Simulation summary

- Ru in P6_3/mmc, C interstitial defect, in equilibrium with CH4 and H2 at 1 bar each, compound phases excluded: r2SCAN+rVV10 on rescaled r2SCAN geometries (remark: the same calculation in r2SCAN missed its lab check on heats of solution) log₁₀ solubility of C (C/host atomic ratio) at 100 °C -28.7, log₁₀ solubility of C (C/host atomic ratio) at 400 °C -13.6, log₁₀ solubility of C (C/host atomic ratio) at 800 °C -6.4